DFT results

According to DFT-r2SCAN, an O vacancy (charge +1; the missing O was bonded to 1 In and 3 Zn; nearest metals Zn at 1.8 Å, In at 2.0 Å, Zn at 2.5 Å, Zn at 2.8 Å and Zn at 3.7 Å) in non-crystalline In–Ga–Zn oxide with [In]:[Ga]:[Zn] = 5:1:6 (remark: not checked against measurements; a learned potential made the glass; it may ionize in a larger cell; this form is never the stable one in HSE06) has a root-mean-square width of the entire electron spin resonance spectrum arising from indium, gallium and hydrogen hyperfine interactions of 273.2 mT, a square root of the second central moment of the full EPR spectrum due to In, Ga and H hyperfine interactions without the nucleus contributing most of 11.2 mT and an unpaired-spin participation ratio relative to the cell size (about 160 atoms) of 0.048.

According to DFT-HSE06, a ruthenium interstitial defect (Ru<sub>i</sub>) in bixbyite diindium trioxide (Ia-3, No. 206) has a nearest-neighbor Ru-O distance (charge state +5) of 1.92 angstrom, a nearest-neighbor Ru-O distance (charge state +4) of 1.91 angstrom, a nearest-neighbor Ru-O distance (charge state +3) of 2.02 angstrom and a nearest-neighbor Ru-O distance (charge state +2) of 2.15 angstrom.

At the PBEsol ΔSCF on r2SCAN+rVV10 geometries level, an N atom (bonded to 2 H and C, and to Cu of the surface) of intact adsorbed aniline on clean Cu(111) surface (areal coverage of 1.14 per square nanometer) (remark: its lab check passed, but had no case like this) shows a N 1s core-level binding energy relative to E<sub>F</sub> (calibrated against one experimental peak) of 400.17 eV.

According to r2SCAN on r2SCAN+rVV10 geometries, an unsupported ultrathin film of rutile-phase TiO<sub>2</sub> (P42/mnm) consisting of 8 cation planes parallel to (100) (nothing adsorbed on either face) (remark: not checked against measurements; these methods wrongly put other TiO2 phases below rutile) has an energy with the rutile-structured bulk (P42/mnm) taken as zero of 194.9 meV per cation.

According to PBE0-D3(BJ)//ωB97X-D3(BJ), the reaction InF<sub>2</sub>(OH)(g) + e⁻ → InF(OH)⁻(g) + F(g) (remark: not checked against measurements) has a thermochemical threshold E<sub>th</sub>(0 K) of 1.60 eV.

At the DFT (LDA) level, Pca2₁ HfO<sub>2</sub> with Lu on 6.25% and Nb on 6.25% of the cation sites (σ = 0, one Hf<sub>28</sub>Lu<sub>2</sub>Nb<sub>2</sub>O<sub>64</sub> SQS supercell, coherent polarization reversal with polar/spacer layer exchange) (remark: the same calculation in r2SCAN+rVV10 missed its lab check; another path to the same state is lower; real films switch at far lower fields) shows an intrinsic coercive field from the maximum slope of the switching path, forward of 19.8 MV/cm and an intrinsic E<sub>c</sub> from the steepest slope of the path (backward) of 19.5 MV/cm.

At the PBE0-D3(BJ)/SMD//B3LYP-D4 level, the reaction Si(OH)<sub>3</sub>(OSi(OH)<sub>3</sub>) + H<sub>2</sub>O = 2 Si(OH)<sub>4</sub> in aqueous medium (solutes in molecular (undissociated) form, 1 M in pure water, implicit solvation only) (remark: checked against only a few measurements) shows a Gibbs free energy of reaction at 25 °C of 0.2 kJ/mol.

According to r2SCAN on r2SCAN+rVV10 geometries, carbon substituting for nitrogen at the 180-degree domain wall on (10-10) in wurtzite AlN (zigzag IDB* under +2% biaxial strain normal to the polar axis, one defect in charge state -1 per 93 Å² of boundary) (remark: not checked against measurements; uncorrected for its images' field, which can attract the wall) has a defect binding energy at the domain wall, where positive values favour binding of 0.032 eV and an absolute energy difference between the two domains of 0.000 eV.

At the r2SCAN+rVV10 with HSE06 band edges level, Cu on W's site in 2H-WS2 (P63/mmc) (remark: this method missed its lab check) shows a highest stable charge state of 0.00 e.

At the HISS level, self-trapped holes (a peroxide at charge +2) in amorphous Ga2O3 (on atoms within a few Å of an O site at the top of the valence band, originally bonded to Ga at 1.76 Å, Ga at 1.83 Å) (remark: a learned potential made the glass; not checked against measurements, and a related check on crystals missed; one site in one model) shows a charge-state transition level (2+/0) under the CBM of 2.64 eV and a charge-state transition level (2+/0) referenced to the VBM of 1.84 eV.

At the DFT-r2SCAN level, an O atom (bonded to 3 In; 3.35 Å from the defect) at an O vacancy (charge 0; the missing O was bonded to 4 In; nearest metals In at 2.1 Å, In at 2.2 Å, In at 2.6 Å, In at 2.7 Å and Zn at 3.3 Å) in amorphous In-Zn oxide (In:Zn = 5:1) (remark: such values missed their lab check; a learned potential made the glass; the structure isn't a minimum in HSE06) shows a ¹⁷O quadrupolar coupling constant C_Q of 4.05 MHz and an asymmetry parameter of the nuclear quadrupole interaction of 0.17.

According to HSE06-D3(BJ)//r2SCAN+rVV10, the reaction Ge2H6 → GeH2(GeH3)* + H* (opening one of the surface's Si-O bonds) on a-SiO<sub>2</sub> in the dried state (surface concentration of free OH: 1.4/nm²) with Si sites that are strained and exposed (1.45 nm² of surface per supercell) (remark: not checked against measurements; one patch of a glass that a learned potential made; the slab has a lower form) has a reaction energy with the products still adsorbed, referenced to the separated reactants of -1.23 eV.

According to DFT-r2SCAN, an O atom (bonded to 1 In, 1 Ga and 1 Zn; 3.00 Å from the defect) at an O vacancy (charge +2; the missing O was bonded to 1 In, 1 Ga and 2 Zn; nearest metals In at 2.3 Å, Zn at 2.4 Å, Zn at 2.5 Å, Ga at 2.8 Å and Zn at 3.4 Å) in low-density amorphous InGaZnO<sub>4</sub> (5.24 g/cm³) (remark: such values missed their lab check; a learned potential made the glass) has a ¹⁷O quadrupolar coupling constant C_Q of 5.61 MHz and an asymmetry parameter of the nuclear quadrupole interaction of 0.51.

According to ωB97M-V/SMD//B3LYP-D4 with 12 explicit outer waters, the ligand-exchange equilibrium [Sb(OH)<sub>6</sub>]⁻ + HF ⇌ [SbF(OH)<sub>5</sub>]⁻ + H<sub>2</sub>O in water (remark: not checked against measurements, and ωB97M-V/SMD's mean absolute error on binding constants is 1.8 log units) has a log10 equilibrium constant (25 °C) of 4.1 and a standard molar Gibbs energy of reaction at 25 °C of -23.2 kJ/mol.

According to optB88-vdW//r2SCAN+rVV10, the reaction Ge-H* + HfCl4 → Ge-HfCl3* + HCl on 2×1 reconstruction of the Si<sub>0.5</sub>Ge<sub>0.5</sub> (100) surface terminated with one hydrogen per dimerized atom (1.22 nm² of surface per supercell) (remark: not checked against measurements; one random arrangement of the alloy) has a reaction energy with the products still adsorbed, referenced to the separated reactants of 0.62 eV, a net reaction energy with reactants and products at infinite separation of 1.01 eV and a product desorption energy of 0.40 eV.

According to r2SCAN-D4//ωB97X-D3(BJ), gaseous TiOF⁻ (triplet, anion of: fluorooxotitanium) (remark: the singlet is spin-contaminated, so the true gap may differ much; a ground state's spin is unsure) has a triplet-to-singlet electronic energy change of 0.09 eV.